Calculated properties

Formula & Symmetry & Theory & Surface formation energy [J/m^2] \\
\hline
Li$_{2}$BaSiS$_{4}$(110) & I$\bar{4}$2m & DFT (r2SCAN) & 0.53 \\